Computed values

Task: estimate the DFT (PBEsol) result for Ta₂GaAl in Pmmm (-2.25% (001) biaxial strain, out-of-plane dimension fixed).
Answer: electronic DOS in a window of about ±0.2 eV centered on the Fermi energy 0.382 states/eV per atom, Fermi velocity averaged over the Fermi surface 5.820 10⁵ m/s, strain energy per atom 23.68 meV per atom and mean in-plane stress σ_∥ (positive = tensile) -10.66 GPa

Task: estimate the r2SCAN meta-GGA result for Ca₃SiGe₅ in R3.
Answer: electronic DOS in a window of about ±0.2 eV centered on the Fermi energy 0.091 states/eV per atom

Task: estimate the DFT (PBE) result for Ag₅CuSn₂ in Pmm2 ((001)-plane biaxial strain: +3%).
Answer: electronic DOS in a window of about ±0.2 eV centered on the Fermi energy 0.249 states/eV per atom

Task: estimate the r2SCAN+D3(BJ) result for SiC in P6̄m2.
Answer: electronic DOS in a window of about ±0.2 eV centered on the Fermi energy 0.257 states/eV per atom, Fermi velocity averaged over the Fermi surface 11.48 10⁵ m/s and E − E(Pmma) 941.5 meV per atom

Task: estimate the WC result for PtOS in P4/nmm (in the ZrOS lattice).
Answer: electronic DOS in a window of about ±0.2 eV centered on the Fermi energy 0.622 states/eV per atom

Task: estimate the DFT (PBEsol) result for CoNi₂TeO₆ in R3 (remark: doubtful).
Answer: electronic DOS in a window of about ±0.2 eV centered on the Fermi energy 0.599 states/eV per atom

Q: What does DFT (PBE) give for Al₃In in Pm3̄m (+1.5% (111) biaxial strain, out-of-plane dimension fixed)?
A: The electronic DOS in a window of about ±0.2 eV centered on the Fermi energy is 0.480 states/eV per atom, the Fermi velocity averaged over the Fermi surface is 11.84 10⁵ m/s and the mean in-plane stress σ_∥ (positive = tensile) is 1.786 GPa.

Q: What does TPSS give for Ir₇Ni in C2/m?
A: The electronic DOS in a window of about ±0.2 eV centered on the Fermi energy is 1.109 states/eV per atom.

Task: estimate the DFT-LDA result for TlMnLaMoO₆ in F4̄3m.
Answer: electronic DOS in a window of about ±0.2 eV centered on the Fermi energy 0.346 states/eV per atom, spin polarisation near the Fermi level 8.54 % and highest spin magnetic moment among all atomic sites 3.892 μ_B

Task: estimate the r2SCAN meta-GGA result for WReTe₄ in Cm.
Answer: electronic DOS in a window of about ±0.2 eV centered on the Fermi energy 0.334 states/eV per atom

Q: What does r2SCAN meta-GGA give for TaMoN₂I₂ in P6̄m2?
A: The electronic DOS in a window of about ±0.2 eV centered on the Fermi energy is 0.661 states/eV per atom.

Q: What does r2SCAN meta-GGA give for β-CoGa ((110)-plane biaxial strain: +3%)?
A: The electronic DOS in a window of about ±0.2 eV centered on the Fermi energy is 0.556 states/eV per atom, the Fermi velocity averaged over the Fermi surface is 2.733 10⁵ m/s, the strain energy per atom is 20.62 meV per atom and the mean in-plane stress σ_∥ (positive = tensile) is 9.119 GPa.